{"formula": "trigonal Bi2O6Sr(11-20) surface", "sg": "P-31m", "case": "5.6 Å slab", "xc": "r2SCAN", "IP [eV]": 7.43}
{"formula": "cadmoselite (CdSe)", "case": "(10-10) surface, 11.4 Å slab", "xc": "r2SCAN", "IP [eV]": 5.97, "measured": "CdSe (wurtzite, P63mc): ionisation energy 6.62 eV (photothreshold)"}
{"formula": "NaMgAs", "sg": "P4/nmm", "case": "(001) surface, 7.2 Å film", "xc": "HSE03", "IP [eV]": 3.24}
{"formula": "trigonal CdTe2Zn(11-20) surface", "sg": "P3m1", "case": "8.8 Å slab", "xc": "LDA", "IP [eV]": 5.60}
{"formula": "O3PdSe", "case": "two-dimensional (2D) nanosheet", "xc": "PBE", "IP [eV]": 5.43}
{"formula": "Cs2TeI6", "sg": "Fm-3m", "case": "(111) surface, 6.7 Å film", "xc": "PBEsol", "IP [eV]": 5.78}
{"formula": "wurtzite GaSb(10-10) surface", "sg": "P63mc", "case": "14.9 Å slab", "xc": "HSEsol", "IP [eV]": 4.86, "measured": "GaSb (F-43m): ionisation energy 4.91 eV"}
{"formula": "BiSbSeTe2", "sg": "P2/m", "case": "sheet, 2 layers", "xc": "PBEsol+D3(BJ)", "IP [eV]": 5.01}
{"formula": "GaN", "sg": "R-3m", "case": "(11-20) surface, 9.4 Å film", "xc": "PBEsol", "IP [eV]": 4.38, "measured": "GaN (P63mc): ionisation energy 7.5 eV (p-type; sum of electron affinity and band gap)"}
{"formula": "monoclinic BaTe4Th(110) surface", "sg": "C2/m", "case": "11.4 Å slab", "xc": "r2SCAN+D4", "IP [eV]": 5.08}
{"formula": "orthorhombic GeSe2Sn", "sg": "Pmc21", "case": "two-dimensional (2D) nanosheet, 3-layer slab", "xc": "LDA", "remark": "doubtful", "IP [eV]": 5.01}
{"formula": "monoclinic Al4GeO8(001) surface", "sg": "C2/m", "case": "15.1 Å slab", "xc": "LDA", "IP [eV]": 6.88}